ScCr4C4 [I4/m, no. 87] by SevenNet-0 (machine-learned potential) → single-crystal elastic constant C44 73.34 GPa, isotropic Poisson ratio (VRH) 0.329, isotropic aggregate V_P 6.524 km s⁻¹, transverse wave speed c_T in a polycrystalline solid 3.294 km s⁻¹, Debye temperature Θ_D from the average sound velocity 507.5 K
Al5P2As3 [I-4m2, no. 119] by GFN1-xTB (tight binding) → single-crystal elastic constant C44 41.91 GPa, isotropic Poisson ratio (VRH) 0.301, Vickers hardness H_V from an empirical formula 4.765 GPa, isotropic aggregate V_P 5.839 km s⁻¹, transverse wave speed c_T in a polycrystalline solid 3.115 km s⁻¹, Debye temperature Θ_D from the average sound velocity 372.4 K
Sc2AlSe [R3m, no. 160] by PET-MAD-S 1.6 (machine-learned potential) → single-crystal elastic constant C44 55.85 GPa, isotropic Poisson ratio (VRH) 0.266, isotropic aggregate V_P 5.838 km s⁻¹, transverse wave speed c_T in a polycrystalline solid 3.298 km s⁻¹, Debye temperature Θ_D from the average sound velocity 392.8 K
Al4B2As5Sb [P3m1] by GGA-PBEsol → single-crystal elastic constant C44 33.73 GPa, isotropic Poisson ratio (VRH) 0.270, Vickers hardness H_V from an empirical formula 6.321 GPa, isotropic aggregate V_P 5.635 km s⁻¹, transverse wave speed c_T in a polycrystalline solid 3.164 km s⁻¹, Debye temperature Θ_D from the average sound velocity 381.7 K
Mg2HgZn2S5 [I-4m2, no. 119] by PET-OMat-S+D3(BJ) (machine-learned potential) → single-crystal elastic constant C44 31.60 GPa, isotropic Poisson ratio (VRH) 0.346, isotropic aggregate V_P 4.795 km s⁻¹, transverse wave speed c_T in a polycrystalline solid 2.327 km s⁻¹, Debye temperature Θ_D from the average sound velocity 278.8 K
NbNi [P4/mmm] by MACE-MPA-0 (machine-learned potential) → single-crystal elastic constant C44 91.63 GPa, isotropic Poisson ratio (VRH) 0.355, isotropic aggregate V_P 5.582 km s⁻¹, transverse wave speed c_T in a polycrystalline solid 2.650 km s⁻¹, Debye temperature Θ_D from the average sound velocity 364.6 K
FePt3Pd12 [P4/mmm, no. 123] by EAM (force field) → single-crystal elastic constant C44 84.81 GPa, isotropic Poisson ratio (VRH) 0.375, isotropic aggregate V_P 4.669 km s⁻¹, transverse wave speed c_T in a polycrystalline solid 2.090 km s⁻¹, Debye temperature Θ_D from the average sound velocity 288.0 K
Mo4NbN4 [I4/m, no. 87] by MACE-MPA-0 (machine-learned potential) → single-crystal elastic constant C44 38.87 GPa, isotropic Poisson ratio (VRH) 0.381, isotropic aggregate V_P 6.831 km s⁻¹, transverse wave speed c_T in a polycrystalline solid 2.991 km s⁻¹, Debye temperature Θ_D from the average sound velocity 451.2 K
NbVO5 [P4/nmm, no. 129] by PET-OMAD-S (machine-learned potential) → single-crystal elastic constant C44 35.13 GPa, isotropic Poisson ratio (VRH) 0.278, isotropic aggregate V_P 5.986 km s⁻¹, transverse wave speed c_T in a polycrystalline solid 3.317 km s⁻¹, Debye temperature Θ_D from the average sound velocity 463.3 K
V5RuSi2 [P-4m2] by PET-OMat-S (machine-learned potential) → single-crystal elastic constant C44 100.8 GPa, isotropic Poisson ratio (VRH) 0.276, isotropic aggregate V_P 7.229 km s⁻¹, transverse wave speed c_T in a polycrystalline solid 4.021 km s⁻¹, Debye temperature Θ_D from the average sound velocity 567.3 K
Ba3Mg2Cu2Sb4 [P-3m1, no. 164] by SevenNet-l3i5+D3(BJ) (machine-learned potential) → single-crystal elastic constant C44 20.86 GPa, isotropic Poisson ratio (VRH) 0.302, isotropic aggregate V_P 3.636 km s⁻¹, transverse wave speed c_T in a polycrystalline solid 1.936 km s⁻¹, Debye temperature Θ_D from the average sound velocity 208.0 K
RaMgBiH [P3m1, no. 156] by PET-MAD-S 1.6 (machine-learned potential) → single-crystal elastic constant C44 15.47 GPa, isotropic Poisson ratio (VRH) 0.313, isotropic aggregate V_P 2.895 km s⁻¹, transverse wave speed c_T in a polycrystalline solid 1.511 km s⁻¹, Debye temperature Θ_D from the average sound velocity 163.1 K
C4H12Cl2CuN20 [P4nc, no. 104] by r2SCAN+D3(BJ) → single-crystal elastic constant C44 10.42 GPa, maximum site-projected spin moment 0.691 μB, isotropic Poisson ratio (VRH) 0.285, isotropic aggregate V_P 4.219 km s⁻¹, transverse wave speed c_T in a polycrystalline solid 2.313 km s⁻¹, Debye temperature Θ_D from the average sound velocity 357.2 K
KCu4As3 [P4/mmm] by PET-OMat-S (machine-learned potential) → single-crystal elastic constant C44 18.94 GPa, isotropic Poisson ratio (VRH) 0.317, isotropic aggregate V_P 3.390 km s⁻¹, transverse wave speed c_T in a polycrystalline solid 1.755 km s⁻¹, Debye temperature Θ_D from the average sound velocity 217.9 K
BeZn5S4Te2 [P3m1] by PET-MAD-S 1.6 (machine-learned potential) → single-crystal elastic constant C44 27.07 GPa, isotropic Poisson ratio (VRH) 0.286, isotropic aggregate V_P 4.832 km s⁻¹, transverse wave speed c_T in a polycrystalline solid 2.643 km s⁻¹, Debye temperature Θ_D from the average sound velocity 315.6 K
CoNi3Cu2 [P3m1] by PET-OMat-S (machine-learned potential) → single-crystal elastic constant C44 63.99 GPa, isotropic Poisson ratio (VRH) 0.308, isotropic aggregate V_P 5.619 km s⁻¹, transverse wave speed c_T in a polycrystalline solid 2.957 km s⁻¹, Debye temperature Θ_D from the average sound velocity 441.7 K
Sc6Sn2As [P-62m, no. 189] by PET-MAD-S 1.6 (machine-learned potential) → single-crystal elastic constant C44 53.31 GPa, isotropic Poisson ratio (VRH) 0.265, isotropic aggregate V_P 5.096 km s⁻¹, transverse wave speed c_T in a polycrystalline solid 2.883 km s⁻¹, Debye temperature Θ_D from the average sound velocity 339.2 K
Co4Pt3 [I4/mmm, no. 139] by GGA-PBEsol (remark: doubtful: the cell is unstable against strain in DFT) → single-crystal elastic constant C44 142.2 GPa, isotropic Poisson ratio (VRH) 0.300, isotropic aggregate V_P 5.160 km s⁻¹, transverse wave speed c_T in a polycrystalline solid 2.757 km s⁻¹, Debye temperature Θ_D from the average sound velocity 394.4 K
InAlSbAs [P3m1, no. 156] by SevenNet-0 (machine-learned potential) → single-crystal elastic constant C44 16.39 GPa, isotropic Poisson ratio (VRH) 0.341, Vickers hardness H_V from an empirical formula 2.588 GPa, isotropic aggregate V_P 3.889 km s⁻¹, transverse wave speed c_T in a polycrystalline solid 1.910 km s⁻¹, Debye temperature Θ_D from the average sound velocity 205.7 K
SmNiRuGe2 [I-4m2, no. 119] by MACE-MPA-0 (machine-learned potential) → single-crystal elastic constant C44 58.87 GPa, isotropic Poisson ratio (VRH) 0.290, isotropic aggregate V_P 4.443 km s⁻¹, transverse wave speed c_T in a polycrystalline solid 2.415 km s⁻¹, Debye temperature Θ_D from the average sound velocity 309.4 K
Ag4Ni5 [I4/mmm, no. 139] by EAM (force field) → single-crystal elastic constant C44 60.70 GPa, isotropic Poisson ratio (VRH) 0.361, isotropic aggregate V_P 3.919 km s⁻¹, transverse wave speed c_T in a polycrystalline solid 1.826 km s⁻¹, Debye temperature Θ_D from the average sound velocity 254.1 K
TiMoCo3Pt3 [P-4m2] by EAM (force field) → single-crystal elastic constant C44 94.91 GPa, isotropic Poisson ratio (VRH) 0.373, isotropic aggregate V_P 4.647 km s⁻¹, transverse wave speed c_T in a polycrystalline solid 2.093 km s⁻¹, Debye temperature Θ_D from the average sound velocity 292.7 K
Ni3B [I-42m, no. 121] by MACE-MPA-0 (machine-learned potential) → single-crystal elastic constant C44 85.02 GPa, isotropic Poisson ratio (VRH) 0.348, isotropic aggregate V_P 6.435 km s⁻¹, transverse wave speed c_T in a polycrystalline solid 3.108 km s⁻¹, Debye temperature Θ_D from the average sound velocity 494.0 K
Mn2Ni5Co [P3m1] by MEAM (force field) → single-crystal elastic constant C44 64.37 GPa, isotropic Poisson ratio (VRH) 0.310, isotropic aggregate V_P 5.719 km s⁻¹, transverse wave speed c_T in a polycrystalline solid 3.000 km s⁻¹, Debye temperature Θ_D from the average sound velocity 445.0 K
Pb3Si3N8 [P-6, no. 174] by GGA-PBEsol → single-crystal elastic constant C44 38.74 GPa, isotropic Poisson ratio (VRH) 0.282, isotropic aggregate V_P 4.877 km s⁻¹, transverse wave speed c_T in a polycrystalline solid 2.689 km s⁻¹, Debye temperature Θ_D from the average sound velocity 372.7 K
V6C3B [R3] by PET-OMAD-S (machine-learned potential) → single-crystal elastic constant C44 156.4 GPa, isotropic Poisson ratio (VRH) 0.272, isotropic aggregate V_P 8.536 km s⁻¹, transverse wave speed c_T in a polycrystalline solid 4.777 km s⁻¹, Debye temperature Θ_D from the average sound velocity 730.8 K
ZnTiGa2 [P4/mmm, no. 123] by PET-MAD-S 1.6 (machine-learned potential) → single-crystal elastic constant C44 47.84 GPa, isotropic Poisson ratio (VRH) 0.266, isotropic aggregate V_P 4.694 km s⁻¹, transverse wave speed c_T in a polycrystalline solid 2.651 km s⁻¹, Debye temperature Θ_D from the average sound velocity 356.4 K
Ta2RuSi2 [P4/mbm, no. 127] by PET-OMat-S (machine-learned potential) → single-crystal elastic constant C44 119.6 GPa, isotropic Poisson ratio (VRH) 0.261, isotropic aggregate V_P 5.836 km s⁻¹, transverse wave speed c_T in a polycrystalline solid 3.321 km s⁻¹, Debye temperature Θ_D from the average sound velocity 443.6 K
RbKPb2Bi2 [P3m1, no. 156] by GGA-PBEsol → single-crystal elastic constant C44 11.49 GPa, isotropic Poisson ratio (VRH) 0.277, isotropic aggregate V_P 2.198 km s⁻¹, transverse wave speed c_T in a polycrystalline solid 1.222 km s⁻¹, Debye temperature Θ_D from the average sound velocity 118.3 K
La2Mg5Si3 [P4mm] by PET-MAD-S 1.6 (machine-learned potential) → single-crystal elastic constant C44 39.73 GPa, isotropic Poisson ratio (VRH) 0.235, isotropic aggregate V_P 5.596 km s⁻¹, transverse wave speed c_T in a polycrystalline solid 3.294 km s⁻¹, Debye temperature Θ_D from the average sound velocity 384.0 K
CuCoAl2 [P4/mmm, no. 123] by SevenNet-l3i5 (machine-learned potential) → single-crystal elastic constant C44 74.98 GPa, isotropic Poisson ratio (VRH) 0.389, isotropic aggregate V_P 6.145 km s⁻¹, transverse wave speed c_T in a polycrystalline solid 2.621 km s⁻¹, Debye temperature Θ_D from the average sound velocity 380.6 K
LiNdSe2 [R-3m, no. 166] by SevenNet-0 (machine-learned potential) → single-crystal elastic constant C44 11.08 GPa, isotropic Poisson ratio (VRH) 0.340, isotropic aggregate V_P 3.363 km s⁻¹, transverse wave speed c_T in a polycrystalline solid 1.656 km s⁻¹, Debye temperature Θ_D from the average sound velocity 189.2 K